## Pa2VS6 in C2/m, elements: metals
r2SCAN+rVV10 results
energy of the cheapest swap of two unlike atoms: 1.94 eV

## triclinic NaTbSi₂O₆ in P-1, triclinic
HSE06 results
remark: 4f levels left out
computed least direct gap: 6.04 eV